According to HSE06-D3(BJ) on r²SCAN+rVV10 geometries, a stack of MoSe2, MoSe2 and WSe2 (bottom to top) in AbA BcB AbA stacking (sites lettered from the bottom, anions in capitals, strained to a common lattice) (remark: not checked against measurements) has a dipole potential step (upper vacuum relative to lower vacuum) of 26.8 mV and an OOP 2D polarization (positive when pointing up) of 0.237 pC/m. According to optB86b-vdW, a bilayer of WSSe (S-W-Se from the bottom) on MoSSe (S-Mo-Se from the bottom) in AbA BcB stacking (sites lettered from the bottom, anions in capitals, strained to a common lattice) (remark: not checked against measurements) has a dipole potential step (upper vacuum relative to lower vacuum) of 1364.3 mV, an interlayer shear mode (SM) frequency for rigid layers of 18.4 cm^-1 and an interlayer breathing mode frequency in the rigid-layer approximation of 29.8 cm^-1. At the optB86b-vdW level, a bilayer of PtSSe (S-Pt-Se from the bottom) on H-MoTe2 in AbA BaC stacking (sites lettered from the bottom, anions in capitals, strained to a common lattice) (remark: not checked against measurements) shows a dipole potential step (upper vacuum relative to lower vacuum) of 343.9 mV, an interlayer shear mode (SM) frequency for rigid layers of 15.7 cm^-1 and an interlayer breathing mode frequency in the rigid-layer approximation of 28.0 cm^-1. At the r²SCAN+rVV10 level, a bilayer of α-In2Se3 (fourfold side down) in AbBcA BcCaB stacking (sites lettered from the bottom, anions in capitals) (remark: not checked against measurements; rough, as the gap is nearly or fully closed; a layer's own planes slip at some shifts, so it may keep its form only by symmetry) shows a dipole potential step (upper vacuum relative to lower vacuum) of -2498.6 mV and an interlayer charge transfer (electrons moved from the lower to the upper layer) of -4.61 ×10¹² cm⁻². At the optB86b-vdW level, a bilayer of GaSe-type Ga2SSe (Se-Ga-Ga-S from the bottom) on H-MoTe2 midway between AbA BaaB and AbA CbbC stacking (sites lettered from the bottom, anions in capitals, strained to a common lattice) (remark: not checked against measurements) shows a dipole potential step (upper vacuum relative to lower vacuum) of -220.1 mV. At the rev-vdW-DF2 level, a bilayer of H-MoSTe (S-Mo-Te from the bottom) on MoSe2 midway between AbA BcB and AbA CaC stacking (sites lettered from the bottom, anions in capitals, strained to a common lattice) (remark: not checked against measurements) shows a dipole potential step (upper vacuum relative to lower vacuum) of 1361.4 mV. At the HSE06-D3(BJ) on r²SCAN+rVV10 geometries level, the AbA BcB AbA BaB AcA polytype of 5-layer MoS2 (sites lettered from the bottom, anions in capitals) (remark: not checked against measurements) shows a dipole potential step (upper vacuum relative to lower vacuum) of -49.9 mV and an OOP 2D polarization (positive when pointing up) of -0.442 pC/m. At the rev-vdW-DF2 level, parallel-stacked bilayer InSe in the AbbA BccB configuration (under a vertical pressure of 4 GPa, sites lettered from the bottom, anions in capitals) (remark: not checked against measurements) shows a dipole potential step (upper vacuum relative to lower vacuum) of -13.6 mV, an interlayer shear mode (SM) frequency for rigid layers of 23.7 cm^-1, an interlayer breathing mode frequency in the rigid-layer approximation of 41.4 cm^-1 and a difference in mean electrostatic potential at the atomic sites (upper layer minus lower) of -13.6 mV. At the optB86b-vdW level, a bilayer of H-MoSTe (Te-Mo-S from the bottom) on WSe2 midway between AbA BcB and AbA CaC stacking (sites lettered from the bottom, anions in capitals, strained to a common lattice) (remark: not checked against measurements) shows a dipole potential step (upper vacuum relative to lower vacuum) of -1380.0 mV. At the rev-vdW-DF2 level, monolayer PtSe2 on monolayer GaSe in antiparallel AbbA AcB stacking (sites lettered from the bottom, anions in capitals, strained to a common lattice) (remark: not checked against measurements) shows a dipole potential step (upper vacuum relative to lower vacuum) of -100.4 mV. According to HSE06-D3(BJ) on r²SCAN+rVV10 geometries, a parallel bilayer of boron phosphide on MoS2 midway between AbA Bc and AbA Ca stacking (sites lettered from the bottom, anions in capitals, strained to a common lattice) (remark: not checked against measurements) has a dipole potential step (upper vacuum relative to lower vacuum) of 152.5 mV. According to HSE06-D3(BJ) on r²SCAN+rVV10 geometries, a parallel bilayer of PtS2 on HfS2 in AbC AbC stacking (sites lettered from the bottom, anions in capitals, strained to a common lattice) (remark: not checked against measurements) has a dipole potential step (upper vacuum relative to lower vacuum) of -100.4 mV. According to HSE06-D3(BJ) on r²SCAN+rVV10 geometries, a two-layer vdW heterostructure stacked AbA BcB with WSe2 beneath WSSe (Se-W-S from the bottom) (sites lettered from the bottom, anions in capitals, strained to a common lattice) (remark: not checked against measurements) has a dipole potential step (upper vacuum relative to lower vacuum) of -771.2 mV. According to HSE06-D3(BJ) on r²SCAN+rVV10 geometries, a stack of MoS2, MoS2 and WS2 (bottom to top) in AbA BcB AbA stacking (sites lettered from the bottom, anions in capitals, strained to a common lattice) (remark: not checked against measurements) has a dipole potential step (upper vacuum relative to lower vacuum) of 22.8 mV and an OOP 2D polarization (positive when pointing up) of 0.202 pC/m. At the HSE06-D3(BJ) on r²SCAN+rVV10 geometries level, a 5-layer stack of WS2 in AbA BaB CbC BcB CbC stacking (sites lettered from the bottom, anions in capitals) (remark: not checked against measurements) shows a dipole potential step (upper vacuum relative to lower vacuum) of 49.9 mV and an OOP 2D polarization (positive when pointing up) of 0.442 pC/m. At the rev-vdW-DF2 level, a parallel bilayer of CdI2-type CaCl2 on InSe in AbbA BcA stacking (sites lettered from the bottom, anions in capitals, strained to a common lattice) (remark: not checked against measurements) shows a dipole potential step (upper vacuum relative to lower vacuum) of 123.5 mV, an interlayer shear mode (SM) frequency for rigid layers of 16.3 cm^-1 and an interlayer breathing mode frequency in the rigid-layer approximation of 31.9 cm^-1.